compound; space group; case; method; remark; result
cooperite (platinum(II) sulfide); -; Li_i, growth conditions giving the lowest defect formation energy; r2SCAN with HSE06 band edges; -; "formation energy with Fermi level at valence band top (charge +1) -0.34 eV; formation energy with Fermi level at valence band top (charge 0) 1.30 eV"
Ta3Sb; Pm-3n; neutral Ta vacancy, Ta-rich; r²SCAN; -; "unrelaxed formation energy 2.73 eV; change of net moment 0.0 μB"
tetragonal gallium chromium tin oxide GaCrSnO6; P4_2nm, No. 102; (100) slab, terminated by 3 O, with GaCrSn beneath, from the bulk band edges; HSE06; -; ionization energy 8.2 eV
rhombohedral BaAl2Sb2O7; R32, No. 155; Al_Sb; DD-RSH-CAM; further charges may be stable; "transition level above valence band (0/-2) 5.54 eV; transition level below conduction band (0/-2) 0.25 eV"
rhombohedral LaAl3(BO3)4; R32, No. 155; v_Al^×, μ_Al at the Al-rich limit; r²SCAN; -; formation energy 13.3 eV
La2Rh2Ga; Cmce; (001) surface, ending in Ga over La; r²SCAN; -; work function 3.2 eV
monoclinic Ca3Ag4In2 intermetallic; C2/m, No. 12; -; r²SCAN; -; "nearest neighbours (Ag–In) 2.77 Å; nearest neighbours (Ca–Ag) 3.12 Å"
tetragonal magnesium mercury cadmium telluride MgHg2CdTe4; I-42m, No. 121; (110) slab, Hg2Te2-terminated, with MgCdTe2 beneath, from the bulk band edges; r2SCAN+rVV10; -; ionization energy 5.5 eV
kusachiite (copper bismuth oxide); -; (110) slab, terminated by half a plane of Bi, with 2 O beneath, from the bulk band edges; HSE06; -; ionization energy 4.8 eV
rhombohedral Zr5C4N; R-3m, No. 166; (10-110) slab, Zr5C4N-terminated, with Zr5C4N beneath; r²SCAN; -; surface energy 1.7 J/m2
cubic bismuth cobalt selenide BiCoSe; P2_13, No. 198; As_Se, growth conditions giving the lowest defect formation energy; r2SCAN with HSE06 band edges; -; formation energy with Fermi level in mid gap 0.47 eV
monoclinic cesium sodium hexacyanocobaltate(III) (Cs2NaCo(CN)6); P2_1/c, No. 14; (10-1) slab, N-terminated, with N, C and C beneath, from the bulk band edges; r²SCAN; -; electron affinity 2.6 eV